Calculated properties

the clean Mo(110) surface after uptake of 21.5 F atoms/nm² (lateral cell area of 0.84 nm²) was studied in r²SCAN+rVV10 (remark: a rebuilt layer, which a real surface needn't reach; from a provisional projection), where its average back-bond ICOHP to Mo before surface modification (bonds that stay intact, surface Mo that receives 3 added F) equals -2.27 eV and its mean ICOHP per intact Mo–Mo back bond in the modified surface, surface Mo carrying 3 added F equals -2.02 eV.